{"compound": "AlTi₂N", "space_group": "#194", "system": "substitutional Au on the N site", "method": "RPBE on r²SCAN geometries", "remark": "not checked against measurements", "defect formation energy of dissolved Au, chemical potentials set by bulk Au and N₂ [eV]": 8.20}
{"compound": "trinickel silicide", "space_group": "#221", "system": "Ag interstitial", "method": "RPBE on r²SCAN geometries", "remark": "not checked against measurements; it pushes an atom of Ni off its site", "heat of solution of Ag from bulk silver [eV]": 4.58}
{"compound": "interstitial Ge atom in Si-rich hydrogenated amorphous silicon nitride (a-SiN:H) containing 13 at.% H", "system": "charge +2, Fermi level at mid-gap, mean over cells' lowest sites", "method": "r2SCAN", "remark": "not checked against measurements; the glass is a bond-switching model", "insertion energy relative to bulk Ge [eV]": 3.51, "E_sol vs. isolated Ge atom [eV]": -0.36}
{"compound": "Al₃Ru₂", "space_group": "#139", "system": "boron trapped by the aluminum vacancy, the lowest of the inequivalent Al sites, B next to 4 Ru and 1 Al, including the vacancy's formation, B taken from α-rhombohedral B, removed Al referred to the pure element", "method": "PBEsol on rescaled r²SCAN geometries", "remark": "not checked against measurements", "E_sol (no ZPE) [eV]": 1.14}
{"compound": "single interstitial Nb atom in a-Si₃N₄", "system": "charge 0, mean over cells' lowest sites", "method": "DD-PBE0 on r²SCAN geometries", "remark": "not checked against measurements; a learned potential made the glass; the guest binds to a flaw of the glass in some cells", "E_sol vs. isolated Nb atom [eV]": -5.01}
{"compound": "RuAl", "space_group": "Pm-3m", "system": "In on Al's site, rich limits set by the pure elements or spontaneous vacancies, ignoring other compounds", "method": "optB86b-vdW on r²SCAN geometries", "remark": "not checked against measurements", "defect formation energy of dissolved In, Ru-rich chemical potentials, bulk In reference [eV]": 0.78, "defect formation energy of dissolved In, Al-rich chemical potentials, bulk In reference [eV]": 2.04}
{"compound": "AlTiN₂", "space_group": "#141", "system": "I interstitial, most stable site, I taken from I2 gas", "method": "r²SCAN+rVV10 on rescaled r²SCAN geometries", "remark": "not checked against measurements; the small cell strains the interstitial, raising its energy", "E_sol (no ZPE) [eV]": 14.44, "ΔE_sol (with r2SCAN ZPE correction) [eV]": 14.48}
{"compound": "interstitial Rh atom in Si-rich hydrogenated amorphous silicon nitride (a-SiN:H) containing 13 at.% H", "system": "charge +3, Fermi level at mid-gap, mean over cells' lowest sites", "method": "r2SCAN", "remark": "not checked against measurements; the glass is a bond-switching model", "insertion energy relative to bulk Rh [eV]": 4.49, "E_sol vs. isolated Rh atom [eV]": -0.91}